DFT results

Crystal; Symmetry; System; Functional; Remark; Work function [eV]
rock-salt yttrium antimonide (001) surface; Fm-3m; 12.2 Å film; PBE; -; 4.12
Sn4As3; R-3m; (10-11) surface, 10.7 Å film; r²SCAN; -; 4.51
GaCuPtAs (11-20) surface; P3m1; 5.7 Å film; PBEsol; -; 4.76
TiCrAlC; P-3m1; (10-10) surface, 12.8 Å film; r²SCAN; doubtful; 3.71
VTa₄C₅ (010) surface; Immm; 4.4 Å film; PBE; -; 3.48
TaWMo2Si8; Cmm2; (010) surface, 11.8 Å film; PBEsol; -; 4.46
ordered MoGe₀.₅Si₁.₅ (010) surface; Amm2; 9.1 Å film; r²SCAN; -; 4.17
antifluorite diberyllium boride (311) surface; -; 11.0 Å film; r²SCAN; -; 4.87